DFT results

Q: What does HSE06 on r2SCAN geometries give for ZnO (P63mc) with Mo on 6.25% of the Zn sites (2.6×10²¹ cm⁻³) (periodic array of neutral dopants, at the undoped r2SCAN lattice, no spin-orbit coupling) (remark: not checked against measurements; its carriers are neither clearly free nor bound)?
A: The calculated mean energy of the in-gap dopant band (majority spin, VBM = 0) is 1.55 eV, the calculated E_min − E_VBM for the majority-spin impurity band in the gap is 1.47 eV, the calculated upper limit of the majority-spin band of impurity gap states above the valence-band maximum (VBM) is 1.64 eV, the occupied fraction of the impurity-derived majority-spin gap states is 100 %, the weight of the majority-spin in-gap impurity states on the Mo site is 74 % and the percentage of the dopant-induced majority-spin band in the gap residing on the atoms next to molybdenum is 17 %.

Q: What does B2GP-PLYP-D3(BJ)//ωB97X-D3(BJ) give for gaseous Co(CO)2(NO) (name: dicarbonyl(nitrosyl)cobalt) (remark: not checked against measurements)?
A: The adiabatic ionisation potential (AIP) is 7.30 eV, the vertical EA is 1.00 eV, the AEA is 1.67 eV and the vertical detachment energy of the anion is 1.83 eV.

Q: What does r2SCAN-D4/SMD//B3LYP-D4 give for HF-mediated Si–O bond scission in the SiO2 model cluster Si(OSiH3)3-OH in water (3 further explicit waters, etchant at 1 mol/L, associative path) (remark: this method missed its lab check)?
A: The maximum Gibbs energy rise from the reactants or any minimum to a later transition state at 25 °C is 52.5 kJ mol⁻¹ and the log10 of the Eyring rate constant per bond (s⁻¹) at 25 °C and 1 M etchant is 3.6.

Q: What does transition-state theory on ωB97M-V//r2SCAN+rVV10 give for benzotriazole adsorbed on non-crystalline HfO2 with 6.7 surface OH groups per square nanometer (1.19 nm² cell, gas at 10 Pa) (remark: not checked against measurements; one patch of a glass that a learned potential made)?
A: The log10 θeq of the intact molecule at 250 °C, neglecting reactions is -0.1.